Calculated properties

Crystal; Space group; System; Method; Remark; Result
O3RbTa; Pm-3m; -; r²SCAN; doubtful: two programs disagree under PBEsol; minimum optical phonon frequency ω_min at the Γ point (imaginary modes negative) -135.3 1/cm
AlYZr; P4/nmm; -; HSE12s+SOC; -; density of states N(E) averaged over approximately E_F ± 0.2 eV 0.783 states/eV per atom
AgC8CuN8Ni2; Amm2; -; r2SCAN+D3(BJ); -; formation energy per atom 0.43 eV atom⁻¹
C2N3Ta4V; P3m1; -; SevenNet-0 (machine-learned potential); -; "elastic modulus C44 38.22 GPa; Voigt-Reuss-Hill Poisson ratio ν_VRH 0.363; aggregate compressional wave velocity V_P 5.475 km/s; transverse acoustic velocity v_T in polycrystalline form 2.537 km/s; θ_D from the mean sound velocity 383.3 K"
OZn; F-43m; +2.4% [001] uniaxial strain, lateral dimensions fixed; LDA; -; minimum optical phonon frequency ω_min at the Γ point (imaginary modes negative) 384.1 1/cm
GaSi3Y4; Cm; -; GGA-PBEsol; doubtful: it relaxed to a cell whose proportions differ from the given one's by over 8%; average volume per atom 21.6 Å3/atom
Cr3Rh; Pm-3m; -; GGA-PBEsol; without LO-TO splitting; top zone-centre optical mode 315 1/cm
TiAuAl; Cmcm; -; r²SCAN; -; average volume per atom 16.2 Å3/atom
Ac4Cl4S3Se; P-43m; -; GGA-PBEsol; -; bulk modulus B_0 59 GPa
Cs2MgSnTe4; I-42m; -; PET-OMat-S (machine-learned potential); -; "elastic modulus C44 5.81 GPa; Voigt-Reuss-Hill Poisson ratio ν_VRH 0.273; aggregate compressional wave velocity V_P 2.252 km/s; transverse acoustic velocity v_T in polycrystalline form 1.259 km/s; θ_D from the mean sound velocity 120.5 K"
I4PbTl2; C2/m; -; HSE; -; "cell parameter a 15.86 Å; lattice parameter b 4.641 Å; unit cell dimension c 10.05 Å; crystallographic density D_x 5.915 g/cm^3; mean distance to the closest neighbouring atom 3.305 Å; interaxial angle β in the conventional cell 121.5 degrees"
BeMg2SeTe3Zn; Amm2; -; GGA-PBEsol; -; "transverse acoustic velocity v_T in polycrystalline form 2.051 km/s; θ_D from the mean sound velocity 227.3 K"